First-principles data

Formula & Symmetry & System & Method & Remark & Result & experiment \\
\hline
Ba$_2$Be$_3$B$_2$O$_8$ & R32, no. 155 & - & r²SCAN & - & computed E$_g$ (direct) 5.20 eV & - \\
CuAcO2 & R-3m & - & HSE & - & computed E$_g$ (direct) 3.87 eV & - \\
YTeF & P4/nmm, no. 129 & - & r²SCAN & - & computed E$_g$ (direct) 1.34 eV & - \\
ScGaCO & R3m, no. 160 & - & HSE06+D3 & - & computed E$_g$ (direct) 3.16 eV; crystallographic density D$_x$ 5.08 g/cm^3; energy relative to competing phases 421 meV per atom & - \\
CaVO$_3$(OH) & P1, no. 1 & - & r²SCAN & - & computed E$_g$ (direct) 3.97 eV & - \\
Cs$_2$CuNbTe$_4$ & C2, no. 5 & - & HSE & - & computed E$_g$ (direct) 1.84 eV & - \\
LiSiBO$_4$ & I-4, no. 82 & - & HSE & - & computed E$_g$ (direct) 9.10 eV & - \\
KYF$_4$ (potassium yttrium tetrafluoride) & P4/mmm, no. 123 & - & r²SCAN & - & computed E$_g$ (direct) 7.73 eV & - \\
Tl$_3$ICl$_2$ & P4/mmm, no. 123 & - & HSE & - & computed E$_g$ (direct) 2.48 eV & - \\
scheelite-type strontium chromate & - & - & HSE & - & computed E$_g$ (direct) 3.92 eV & - \\
Th$_3$CO$_3$Se & R3m, no. 160 & - & HSE & - & computed E$_g$ (direct) 1.66 eV & - \\
LiAlO2 & I41/amd & - & HSE & - & computed E$_g$ (direct) 8.33 eV & - \\
SrPb(BO$_3$)$_2$ & R-3, no. 148 & - & HSE & - & computed E$_g$ (direct) 4.35 eV & - \\
BaTa$_2$O$_6$ (barium metatantalate) & Fm-3m, no. 225 & - & r²SCAN & - & computed E$_g$ (direct) 2.48 eV & BaTa2O6 (tetragonal, P4/mbm): band gap = 3.8 eV \\
Mg(HSeO$_3$)$_2$ (magnesium hydrogen selenite) & P2$_1$/c, no. 14 & - & r²SCAN & - & computed E$_g$ (direct) 5.04 eV & - \\
rhombohedral Ba$_2$BiSbO$_6$ & - & - & HSE & - & computed E$_g$ (direct) 3.95 eV & - \\
GeAsSe & Pnna, no. 52 & - & HSE & - & computed E$_g$ (direct) 2.42 eV & - \\
TmS$_2$ (thulium disulfide) & P2$_1$/c, no. 14 & - & HSE & 4f levels left out & computed E$_g$ (direct) 1.99 eV & - \\
BaHI & P4/nmm & - & HSE & - & computed E$_g$ (direct) 3.66 eV & - \\
TiSnO$_4$ & Cmmm, no. 65 & - & HSE & - & computed E$_g$ (direct) 3.43 eV & - \\
CsLiS & P4/nmm, no. 129 & - & HSE & - & computed E$_g$ (direct) 3.46 eV & - \\
Cu$_2$BeSiS$_4$ & Pnma, no. 62 & - & HSE & - & computed E$_g$ (direct) 2.78 eV & - \\
Cs$_3$(HF$_2$)$_2$I & Amm2, no. 38 & without spin polarization & r2SCAN+rVV10 & - & computed E$_g$ (direct) 3.90 eV & - \\
2H-CuAlO2 & P63/mmc & - & HSE & - & computed E$_g$ (direct) 3.94 eV; crystallographic density D$_x$ 5.11 g/cm^3; energy relative to competing phases -35 meV per atom & CuAlO2 (delafossite, R-3m): density = 5.06 g/cm³ \\